First-principles data

wurtzite ZnO doped with Y (12.5% of cation sites), charge-compensated by cation vacancies (6.25% of cation sites), stress-free, one quasi-random Zn39Y6O48 cell, lowest unconstrained path found for polarization reversal in 48 formula units by DFT-r2SCAN (remark: not checked against measurements) => ΔE_sw (switching barrier) 59.1 meV per formula unit
Pd₂Si (palladium silicide) [P-62m, #189], free-standing (10-10) nanofilm (thickness 1.68 nm), 21 atomic layers, both faces Pd-terminated and cut 0.34 Å above the next Si layer, 300 K, current along [0001], by projection on atomic spheres by DFT-r2SCAN => fraction of the ballistic conductance carried by layer 7 from the top (Pd) 4.6 %, fraction of the ballistic conductance carried by layer 8 from the top (Pd) 4.7 %, fraction of the ballistic conductance carried by layer 9 from the top (Si) 2.0 %, fraction of the ballistic conductance carried by layer 10 from the top (Pd) 3.7 %, relative contribution of atomic layer 11 from the top (palladium and silicon) to the ballistic conductance 10.3 %
monoclinic hafnia, calcium–tungsten complex (Ca_Hf–W_Hf), charge +1, spin 1/2, about C1 symmetry, nucleus: W with 7 O at 1.81 to 2.30 Å, part of the defect, 3.76 Å from the atom with the most spin by PBEsol on HSE06 geometries (remark: transition-metal guests' couplings missed their lab check; this charge is never the stable one; the PAW potential made test molecules' isotropic parts too large; the isotropic part lacks core polarization) => tungsten-183 isotropic HFCC -1.18 MHz
an isolated pair of neutral Lu atoms, lowest electronic state found, head-on collision, by centre-of-mass energy by scalar-relativistic ωB97M-V (remark: not checked against measurements) => r_min(E = 1000 eV) 0.745 Å, r_min(E = 3000 eV) 0.567 Å
4H-silicon carbide [P6₃mc, #186], aluminum–carbon complex (Al_Si–Cᵢ), in its lowest form at each charge by DFT-r2SCAN (remark: not checked against measurements) => defect relaxation volume for q = 0 14.1 Å^3, slope of the defect formation energy versus biaxial strain in the (001) plane (tensile positive) for charge state 0 -441 meV/%, strain derivative of the defect formation energy for uniaxial stress along [100] (tensile strain positive), charge state 0, minimum over defect orientations -306 meV/%, strain derivative of the defect formation energy for uniaxial stress along [100] (tensile strain positive), charge state 0, maximum over defect orientations -111 meV/%
α-gallium nitride, tin–vacancy complex (Sn_Ga–V_Ga), charge 0, spin 1, about Cs symmetry, nucleus: N with 2 Ga at 1.88 Å and 1 Sn at 1.98 Å, 3.39 Å from the atom with the most spin by DFT-HSE06 => ¹⁴N principal hyperfine coupling constant (smallest in magnitude) 1.90 MHz, ¹⁴N principal hyperfine coupling constant (middle by magnitude) 2.27 MHz, ¹⁴N HFC tensor principal value of greatest magnitude 4.64 MHz, part of the ¹⁴N hyperfine constant a_iso due to core-electron spin polarization -0.89 MHz
α-quartz silica, hafnium–zirconium complex (Hf_Si–Zr_Si), charge +1, spin 1/2, about C1 symmetry, nucleus: Si with 4 O at 1.61 Å, 4.21 Å from the atom with the most spin by DFT-HSE06 => net spin within the atom's Voronoi cell 0.000 electrons
alpha-quartz germania [P3₁21, #152], magnesium diffusing interstitially, path: the lowest for long-range travel along one line, charge +2 by DFT-r2SCAN (remark: a rival form or path lies close; not checked against measurements) => volume of migration, defined as +∂E_m/∂p 3.0 Å^3, ∂E_m/∂ε_biax in the (001) plane, tensile strain positive -37 meV/%, min. dE_m/dε over orientations (uniaxial stress ∥ [100], tensile ε > 0) -32 meV/%, max. dE_m/dε over orientations (uniaxial stress ∥ [100], tensile ε > 0) 27 meV/%
a-SiCN:H with 21 at.% H (modeled as Si₄₆N₃₂C₂₆H₂₈), reaction Si-H + HBr → Si-Br + H2 of one molecule with one Si-H bond, at one 1.49 Å bond picked for a low transition state, with the attacked Si bonded to H at 1.49, N at 1.81, C at 1.94 and C at 2.13 Å, and the leaving H to 1 Si, before the molecule comes by r²SCAN+rVV10 (remark: the glass is a bond-switching model) => Bader effective charge of the Si being attacked 2.63 e, Bader charge on the leaving H atom -0.67 e
VSi₂ (vanadium disilicide) [P6₂22, #180], boron diffusing interstitially, in the fastest direction, along [001], under 1 bar each of B2H6 and H2, as if the solution stayed dilute and no compound formed by RPBE + harmonic transition-state theory on rescaled r²SCAN geometries and vibrations (remark: not checked against measurements; reaching this path from the most stable site may cost more; beyond the dilute limit, so only a formal value) => log10 permeability in atoms/(m·s) at 800 °C 11.7
amorphous InGaZnO_x (In/Ga/Zn molar ratio 2/1/3), In atom (bonded to 5 O and 1 H; to 5 O without the defect; 1.89 Å from the defect) at interstitial H (charge -1; as H on metal; nearest metals Zn at 1.6 Å, In at 1.9 Å, Zn at 2.4 Å, Zn at 2.5 Å and Ga at 2.9 Å) by DFT-r2SCAN (remark: not checked against measurements; a learned potential made the glass; usually not the lowest form at this charge; without the cell's charged background, about 0.2 eV higher per unit of positive charge; with the core hole its sign may differ) => ΔE_B(In 1s, initial state) with respect to the pristine-film In average -0.06 eV, change in the atom's initial-state In 1s binding energy on introducing the defect -0.23 eV
Mo (molybdenum) [Im-3m, #229], Ru_Mo-H_i pair, 108-site supercell, 3.61 Å apart, sharing 1 host neighbour, H beside 4 Mo by DFT-r2SCAN => minimum H-Mo distance 1.83 Å
bare tungsten (110) substrate, band of the bend of CH bonded to two C and Ru (mixed with the C-C stretch of CH bonded to two C and Ru; the 4th highest in wavenumber of 6 such; 2 modes per cell) at the reacting site after the step RuCp2 → Ru(C5H5)* + C5H5*, 1.1 nm² cell by rev-vdW-DF2 (remark: not checked against measurements; the product may have lower forms) => infrared intensity per cell for polarization perpendicular to the surface 0.1 km/mol
the reaction Ru(CH2CHCHCH2)(PhEt)* → Ru(CH2CHCCH2)(PhEt)* + H* on Ru(10-15) precovered with 5.9 CO per nm², 1.69 nm² cell, PhEt: ethylbenzene by rev-vdW-DF2 (remark: this method missed its lab check on clean surfaces' barriers; any barrier to entering the layer is left out) => transition-state energy referenced to the vapor-phase reactant -3.32 eV
diamond-cubic germanium, phosphorus–sulfur complex (P_Ge–S_Ge), at the measured lattice, charge +1, C3v symmetry, atom: the defect's P, with 3 Ge as neighbours by DFT-r2SCAN => highest single-atom vibrational wavenumber with all other atoms frozen 317 cm-1, second-highest vibrational wavenumber from the single-atom partial Hessian (all other atoms frozen) 317 cm-1, single-atom vibrational frequency in the softest direction with all other atoms frozen 239 cm-1
bare iridium (111) substrate, band of the up-and-down vibration of H bonded to three Ir (mixed with the in-plane vibration of H bonded to three Ir; 2 modes per cell) at the reacting site after the step SiH3* → SiH2* + H* (earlier: SiH4 dissociates at its bond to H), 1.0 nm² cell by r²SCAN+rVV10 (remark: such values missed their lab check in r2SCAN+rVV10; one H had left the Si atom beforehand, which the equation doesn't show; the product may have lower forms) => intensity-weighted mean harmonic frequency 1348 cm-1, harmonic vibrational frequency upon H-to-D isotopic substitution 955 cm-1
In replacing Hf near the interface of an amorphous HfO₂ layer on amorphous InGa₃Zn₂O₈, 0.6 Å into the amorphous HfO2 from interface 2, at a site bonded to 6 O, Fermi level at the VBM of amorphous InGa3Zn2O8, against tetragonal In and hcp Hf by DFT-HSE06 (remark: one site in one model; includes a wider rearrangement of the stack; not converged with the cell's size; a hybrid's energy for a metal is a doubtful reference; not checked against measurements) => E^f (q = +1) 5.35 eV
[Cu(C₈H₄O₄)(H₂O)₅] dissolved in water, octahedral, doublet, ligand bound by 1 carboxyl O; ligand, in any protonation state: phthalate by ωB97M-V/SMD//B3LYP-D4 with no outer waters => orbital energy of the HOMO -9.136 eV, lowest unoccupied MO energy (orbital may be spatially diffuse) -0.662 eV, continuum-model energy of solvation -228.4 kJ/mol, dipole magnitude 17.88 D
vacancy-compensated Eu-doped Pca2₁ ZrO₂, Eu on 12.5% of cation sites and vacancies on 3.12% of O sites, stress-free, one quasi-random Zr28Eu4O62 cell, single domain, axis 1 the long one and 3 along the polarization as counted from fluorite by DFT-r2SCAN (remark: not checked against measurements; a more distorted form of the stress-free polar phase is lower) => elastic constant C11 317 GPa, elastic constant C22 355 GPa, elastic constant C33 370 GPa, elastic constant C23 132 GPa, elastic constant C13 111 GPa, elastic constant C12 132 GPa
hydroxylated alpha-Al₂O₃ (0001) surface with 15.3 bridging OH groups per square nanometre, reaction Ni(CO)4 → Ni(CO)3* + CO (neutral ligand's displacement), 1.37 nm² cell by RPBE//r²SCAN+rVV10 (remark: not checked against measurements) => binding energy before reaction (negative if bound) 0.31 eV, reaction energy ΔE, separated reactants → separated products 1.11 eV, reaction energy from separated reactants to adsorbed products, before desorption 1.16 eV, energy cost of desorbing the gaseous product from the surface -0.06 eV
wurtzite AlN [P63mc], Os on Al's site, net spin 1 μB at charge 0 and 2 μB at charge -1 by HISS (remark: such values missed their lab check) => ΔE_rel at q = 0, initial geometry q = -1 0.76 eV, Huang–Rhys S of the final charge state 0 after a vertical transition at the geometry of charge state -1 12, effective vibrational quantum ħΩ at charge 0 along the generalized coordinate Q between charge states 0 and -1 56 meV, ΔE_rel at q = -1, initial geometry q = 0 0.76 eV, Huang–Rhys S of the final charge state -1 after a vertical transition at the geometry of charge state 0 12, effective vibrational quantum ħΩ at charge -1 along the generalized coordinate Q between charge states 0 and -1 54 meV
pristine (-111) facet of m-ZrO₂, surface Zr atom (bonded to 6 O, and to C of the adsorbate; 0.8 Å below the adsorbate-free surface's top heavy atom) beside intact adsorbed InMe3, coverage 0.75 per nm² by PBEsol ΔSCF on r²SCAN+rVV10 geometries (remark: its lab check passed, but had no case like this; less sure for a transition metal in a compound) => binding energy offset of the zirconium 3d5/2 photoemission peak from the substrate's own peak 0.02 eV
gaseous ZnCl(OEt), name: chloro(ethoxo)zinc by G0W0@ωB97X-D3(BJ)//ωB97X-D3(BJ) (remark: not checked against measurements) => binding energy of occupied level 14, counted from the highest, with levels of like energy grouped 30.2 eV
antipolar orthorhombic (Pbca) HfO2 with Ga on 9.38% of the cation sites and P on 9.38% of the cation sites, stress-free, one quasi-random Hf26Ga3P3O64 cell by HSE06 on r²SCAN+rVV10 geometries (remark: not checked against measurements) => calculated E_gap (counting any defect levels) 5.2 eV
amorphous InGaZnO4 (cooled at 3 K/ps), In atom (bonded to 5 O at 2.08 to 2.23 Å), defect-free, quenched sample 6 by HSE06 on r²SCAN geometries (remark: such values missed their lab check, which had only other elements; a learned potential made the glass) => ¹¹⁵In C_Q -264 MHz
MoSi₂(10-11) surface reaction SiBrI₃* → SiI₃* + Br* (hexagonal crystal structure, Si-terminated slab) by optB88-vdW//rev-vdW-DF2 (remark: not checked against measurements; the surface itself rearranges; an adsorbate has partly split) => reaction energy at infinite separation of the adsorbed species -1.39 eV
shorted metal-ferroelectric-metal structure of Pca2_1 Hf₀.₅Zr₀.₅O₂(001) with N-terminated TiN(111) as top and bottom electrodes, 8 cation planes thick, ordered alloy, rock-salt TiN strained to fit the film, abrupt single-domain model, polarization counted from cubic fluorite, with 1 O added for each outermost cation at its top interface, polarized toward the top interface, planes counted from the interface that the polarization points away from by r²SCAN+rVV10 (remark: not checked against measurements; an electrode reconstructed) => Bader charge averaged over the cations in cation plane 1 2.62 e, Bader charge averaged over the cations in cation plane 2 2.67 e, Bader charge averaged over the cations in cation plane 3 2.67 e, Bader charge averaged over the cations in cation plane 4 2.67 e, Bader charge averaged over the cations in cation plane 5 2.67 e, Bader charge averaged over the cations in cation plane 6 2.67 e
aqueous equilibrium [Ce(H2O)9]⁴⁺ + SO4²⁻ ⇌ [Ce(SO4)(H2O)7]²⁺ + 2 H2O, ligand, in any protonation state: sulfate by LC-ωPBE-D3(BJ)/SMD//B3LYP-D4 with no outer waters (remark: the same calculation in ωB97M-V/SMD missed its lab check; the method's mean absolute error on like measurements is 10.4 log units) => binding constant expressed as log10 K at 25 °C 22.2
clean RuAl(110) surface, C atom (bonded to 3 H and Pt; one of 2 alike) of intact adsorbed Pt(MeCp)Me3, coverage 1.00 per nm² by r²SCAN on r²SCAN+rVV10 geometries (remark: partly dissociated, with a bond stretched by over 18%; at best metastable, as a reacted form is lower) => ground-state q_Bader(C) -0.16 e, Bader charge on C in the core-hole state, including the charge of the hole -1.09 e, screening electrons gained by the adsorbate with the core hole (Bader count, which overstates charge transfer) 0.69
near-interfacial V_O defect containing 2 added F atoms, a-HfO₂ on a-InGaZnO₄, 5.7 Å into the amorphous HfO2 from interface 1 by TASK (remark: one site in one model; the glass itself may hold the carrier; includes a wider rearrangement of the stack; involves a charge at which the stack's own anions bond to each other; the same calculation in HSE06 missed its lab check) => (+2/0) charge transition level above the VBM of amorphous InGaZnO₄ 0.31 eV
surface reaction CoF(ads) → Co(ads) + F(ads) on Co/Si-terminated CoSi₂(110) by optB88-vdW//rev-vdW-DF2 (remark: this method puts whole depositions too far uphill) => reaction energy at infinite separation of the adsorbed species -2.30 eV
SiH₃CH₃* dissociation to CH₃* and SiH₃* on the Si-terminated NbSi₂(10-12) surface at a precoverage of 9.1 Cl nm⁻², 1.53 nm² cell by r²SCAN+rVV10//rev-vdW-DF2 (remark: the same calculation in rev-vdW-DF2 missed its lab check on clean surfaces' barriers; the surface itself rearranges; an adsorbed state may be short-lived; the layer has a lower arrangement that the search missed; the layer rearranges into a lower form than its reference; the search may have missed a lower arrangement of the layer; may include a further rebuilding of the surface; only an estimate, as no saddle converged) => activation energy from the adsorbed reactant 1.40 eV